DFT-HSE06 predicts that the yttrium–scandium complex (Y(Zr)–Sc(Zr)) in monoclinic zirconia [P2₁/c] (charge -1, spin 1/2, about C1 symmetry, nucleus: Y with 7 O at 2.16 to 2.36 Å, part of the defect, 2.36 Å from the atom with the most spin) (remark: this charge is never the stable one) has a spin-up minus spin-down electron count in the atom's Voronoi cell of -0.005 electrons, a PAW-sphere s spin population of the atom of -0.001 electrons, a spin-up minus spin-down p occupation in the atom's PAW sphere of -0.003 electrons and an integrated d spin density inside the atomic PAW sphere of -0.007 electrons.
harmonic transition-state theory on RPBE//rev-vdW-DF2 gives Ni(CH₂CHCH₂)₂* → Ni(CH₂CHCH₂)(CH₂CCH₂)* + H* on the Ni-terminated δ-Ni₂Si(100) surface (b < a < c setting) with 4.8 I/nm² preadsorbed (surface cell area 1.05 nm²) (remark: the barrier may be too high, as the path starts above the reactants' lowest state; the layer rearranges into a higher form than its reference, and a lower one may exist; may be too fast, as any rise to the separated fragments isn't counted) a log10 of the reactive sticking coefficient at 300 °C, neglecting site blocking by the layer of -33.6.
r²SCAN ΔSCF on r²SCAN+rVV10 geometries gives an O atom (bonded to C and Al, and to W of the surface) of intact adsorbed AlMe2(OiPr) on clean W(110) (0.88 nm⁻² coverage) (remark: not checked against measurements; at best metastable, as a reacted form is lower) a core-level O 1s binding-energy shift (relative to O bonded to C and Al in gaseous AlMe2(OiPr), after adding the adsorbate-free surface's work function) of -0.22 eV, an initial-state part of the O 1s shift (relative to O bonded to C and Al in gaseous AlMe2(OiPr), after adding the adsorbate-free surface's work function) of 2.58 eV and a final-state (screening) part of the O 1s shift (relative to O bonded to C and Al in gaseous AlMe2(OiPr), after adding the adsorbate-free surface's work function) of -2.80 eV.
harmonic transition-state theory on rev-vdW-DF2 predicts that the reaction Ir(EtCp)(cod)* → Ir(cyclo[CCH2CH2CHCHCH2CH2CH])(EtCp)* + H* on Ir(211) precovered with 5.5 H per nm² (1.82 nm² cell, cod: 1,5-cyclooctadiene) (remark: this method missed its lab check on clean surfaces' barriers; the barrier may be far too high, as the path may not begin at the reactant's lowest pose; any barrier to entering the layer is left out; may be too fast, as any rise to the separated fragments isn't counted) has a log10 of the reactive sticking coefficient at 300 °C, neglecting site blocking by the layer of 0.0.